{"compound": "single Si adatom on the Ag(100) surface", "method": "r²SCAN+rVV10", "closest Ag separation at the diffusion saddle point (lowest-barrier hop) [Å]": 2.36, "vertical distance above the clean surface's outermost atom at the saddle of the minimum-barrier hop [Å]": 1.68, "Bader charge at the saddle point for the most favorable hop [e]": 0.34, "adatom local spin magnetic moment, magnitude, by Hirshfeld analysis at the saddle of the minimum-barrier hop [μ_B]": 0.00}